Simulation summary

Task: estimate the HSE06 result for Re at the W position (site 1 of 3) in monoclinic Ta3W3Mo [No. 8] (1 in 12).
Answer: D(E) averaged from about 0.4 eV below to about 0.4 eV above EF 0.495 states/eV per atom

Q: What does PBEsol+DMFT give for hexagonal Sc2Mn3Fe [No. 194]?
A: The maximum dynamically screened moment of a d shell in the paramagnetic state is 0.802 Bohr magnetons and the maximum short-time (τ = 0) d-shell moment is 2.241 Bohr magnetons.

Q: What does PBEsol give for a neutral Cd vacancy in tetragonal CdSnWO6 [No. 102] (36-atom cell) (remark: doubtful: the moment doesn't fit the electron count, so bands are partly filled on this k-mesh)?
A: The total spin moment per cell is 1.78 Bohr magnetons and the maximum spin magnetic moment on a single atom is 0.479 Bohr magnetons.

Task: estimate the BLYP result for B substituting for C (next to 1 Al and 3 W) in WAlC2 [P3m1] (1 in 18) (remark: doubtful: it includes the strain energy of another functional's geometry).
Answer: substitution energy E_sub 0.50 eV

Task: estimate the r²SCAN result for the (11-20) surface of HfNbCSn [P-3m1] (8.2 Å film).
Answer: workfunction 3.80 eV

Q: What does SevenNet-l3i5 (machine-learned potential) give for the (11-20) surface of rhombohedral CaZrNi2Sb2 [No. 160] (4.3 Å film)?
A: The surface energy γ is 1.03 J/m2.

Q: What does PBEsol give for a neutral vanadium-on-Sn antisite defect in tetragonal V3Sn [No. 123] (32-atom cell, V-rich)?
A: The energy of formation is 0.18 eV.

Q: What does BEEF-vdW give for the (11-20) surface of trigonal CoAu3Al6 [No. 156] (6.3 Å film) (remark: doubtful)?
A: The D(E) averaged from about 0.2 eV below to about 0.2 eV above EF is 0.462 states/eV per atom.

Task: estimate the r²SCAN result for a neutral C vacancy (site 2 of 3) in rhombohedral TiNb3C3 [No. 160] (28-atom cell).
Answer: average outward displacement of the defect's nearest neighbors 0.052 Å and largest host-atom relaxation distance 0.075 Å

Task: estimate the PBEsol result for a (11-20) film of Ni3GeSi (about 8 Å thick (on the ordered crystal's own axes), with Ti for the outermost Ge).
Answer: mean distance to the closest neighbouring atom 2.305 Å, thickness t measured between outermost atomic centres 6.066 Å and nearest-neighbour separation between a substitutional atom and the host film 2.439 Å

Q: What does r²SCAN give for Al3Ga5C6 [Pm]?
A: The density is 4.971 g/cm³, the unit-cell edge length b is 3.365 Å, the conventional unit cell angle β is 102.8 deg and the Al–neighbour distance averaged over the 4 closest atoms is 2.060 Å.

Task: estimate the PBEsol result for Bi substituting for Sn (3-fold site) in Sn2Ge4SeTe5 [P3m1] (1 in 6).
Answer: length of lattice vector a 4.172 Å, lattice constant c 21.36 Å, average distance from the impurity site to the 3 nearest atoms 2.920 Å and ΔV/V (per-atom volumes) -0.265 %